Computed values

MoVS₂Se₂ in P6̄m2, no. 187, neutral vanadium vacancy, periodic cell with 24 atoms | PBE+D3(BJ) | mean outward shift of the defect site's first shell of neighbours: 0.087 Å | largest shift of a host atom: 0.102 Å
Ge3N4 in P31c, neutral N vacancy (site 4 of 4), 28-atom cell | DFT-PBEsol | mean outward shift of the defect site's first shell of neighbours: -0.092 Å | largest shift of a host atom: 0.092 Å
GeHf₃O₈ in P4̄m2, no. 115, neutral germanium on the hafnium site (site 1 of 2), periodic cell with 24 atoms | DFT-PBEsol | mean outward shift of the defect site's first shell of neighbours: -0.165 Å | largest shift of a host atom: 0.166 Å
In₃GaSe₂S₂ in R3m, no. 160, neutral indium on the gallium site, +2.4% biaxial epitaxial strain on (0001) (ordered-phase indexing), 32-atom simulation cell | rev-vdW-DF2 | mean outward shift of the defect site's first shell of neighbours: 0.138 Å | largest shift of a host atom: 0.152 Å
Sc2InN3 in I4/mmm, neutral Sc vacancy, 30-atom cell | DFT-r2SCAN | mean outward shift of the defect site's first shell of neighbours: 0.164 Å | largest shift of a host atom: 0.191 Å
Hf₄CN₃ in Cmmm, no. 65, neutral carbon on the nitrogen site (site 2 of 2), periodic cell with 32 atoms | DFT-PBE | mean outward shift of the defect site's first shell of neighbours: -0.021 Å | largest shift of a host atom: 0.028 Å
Cd₂Zn₅O₇ in R3m, no. 160, neutral zinc vacancy (site 3 of 5), periodic cell with 42 atoms | DFT-PBE | mean outward shift of the defect site's first shell of neighbours: 0.291 Å | largest shift of a host atom: 0.321 Å
ordered Ge₁.₅Si₁.₅N₄ in R3, no. 146, neutral germanium on the silicon site, periodic cell with 28 atoms | DFT-PBE | mean outward shift of the defect site's first shell of neighbours: 0.096 Å | largest shift of a host atom: 0.104 Å
Li₄Co₃OF₈ in Cm, no. 8, neutral fluorine vacancy (site 6 of 8), periodic cell with 48 atoms | DFT-PBEsol | mean outward shift of the defect site's first shell of neighbours: -0.015 Å | largest shift of a host atom: 0.215 Å
GeSi₂ in P3m1, no. 156, neutral silicon vacancy (site 3 of 8), periodic cell with 36 atoms | DFT-PBEsol | mean outward shift of the defect site's first shell of neighbours: -0.367 Å | largest shift of a host atom: 0.400 Å
K₂Te in Fm3̄m, no. 225, neutral tellurium vacancy, periodic cell with 24 atoms | DFT-r2SCAN | mean outward shift of the defect site's first shell of neighbours: 0.034 Å | largest shift of a host atom: 0.034 Å
ZnFe₂HfO₆ in R3, no. 146, neutral oxygen vacancy (site 2 of 2), periodic cell with 40 atoms | DFT-PBE | mean outward shift of the defect site's first shell of neighbours: 0.105 Å | largest shift of a host atom: 0.224 Å